PET-OMat-S (machine-learned potential) gives Ru₂Ni₄Al₂C (P4/mmm) a bulk modulus B of 191 GPa.
SG4 gives B2 PdAl (Pm-3m) a ΔEf of -0.89 eV/atom. As measured, PdAl (phase not stated) has a formation enthalpy of -180 kJ/mol.
SevenNet-0+D3(BJ) (machine-learned potential) predicts that NbSeSH (R3m) (superlattice with 2/2 periodicity) has a ΔEf of -0.80 eV/atom.
DFT-PBEsol gives LaLuV₂O₈ (P2/c) (superlattice with 2/2 periodicity) an atomic volume of 13.8 Å3/atom.
DFT-PBEsol gives D019 Ni₃Sn a ΔEf of -0.24 eV/atom. Experimentally, Ni3Sn (P63/mmc) has a formation enthalpy of -24.6 kcal/mol (MgCd3 type, 298 K).
r2SCAN+rVV10 predicts that Na₂SiO₃ (Cmc2₁) has a ΔEf of -2.63 eV/atom. Experimentally, Na2SiO3 (Cmc21) has a formation enthalpy of -1524.4 kJ/mol (crystalline).
DFT-PBEsol predicts that FeCo₂Ni₂Pt (Amm2) (superlattice with 1/1 periodicity) has a D_calc of 11.84 g cm⁻³, a ⟨dNN⟩ of 2.468 Å, a unit cell dimension a of 3.585 Å, a cell length b of 3.561 Å, a c-axis length of 10.68 Å and a mean bond length at the Co site for 12-fold coordination of 2.511 Å.
AM05 predicts that NiPtAuZn (P4/mmm) (superlattice with 2/2 periodicity) (remark: doubtful: it includes the strain energy of another functional's geometry) has a ΔEf of -0.20 eV/atom.
DFT (LDA) gives HfZrTi2N4 (P2/m) an electronic density of states near the Fermi level (within about 0.4 eV) of 0.396 states/eV per atom.
PET-OMat-S (machine-learned potential) gives Zr₆Al₂BC (Fm-3m) (superlattice with 1/1 periodicity) a bulk modulus B of 125 GPa.
MACE-MPA-0 (machine-learned potential) gives HgCdSSe (R3m) a c44 of 11.10 GPa, a highest zone-center phonon frequency of the computed cell of 254.4 cm⁻¹, a Poisson's ratio (Voigt–Reuss–Hill average) of 0.363, a polycrystalline longitudinal sound velocity of 3.145 km s⁻¹, an aggregate shear-wave velocity VS of 1.460 km s⁻¹ and a Debye temperature from elastic wave velocities of 160.0 K.
DFT-PBEsol gives Ag₂GeSTe₂ (Cmc2₁) a calculated band gap of 0.00 eV.
r2SCAN-L gives body-centered tetragonal In an electronic density of states near the Fermi level (within about 0.4 eV) of 0.476 states/eV per atom.
PET-OMat-S (machine-learned potential) predicts that ScCu2Ag2Sn (Imm2) (1 + 1 superlattice) has a ΔEf of -0.12 eV/atom.
DFT-r2SCAN gives La2Lu2SiGeO (I4mm) (1 + 1 superlattice) a ΔEf of -1.53 eV/atom.
DFT-HSE06 predicts that wurtzite GaAs (P63mc) has a calculated band gap of 1.34 eV. Experimentally, GaAs (phase not stated) has a band gap of 1.5 eV (onset of fitted square-root DOS curve after zero-loss subtraction, EELS).